Simulation summary

- BeCdSn2P4 (I-4), (100) surface, 11.3 Å film: r²SCAN electron affinity (EA) 4.0 eV
- gallium monoselenide (P-6m2), 2D form, 4 ML: HSE06@PBE electron affinity (EA) 3.7 eV [experiment: GaSe (phase not stated): electron affinity 3.35 eV]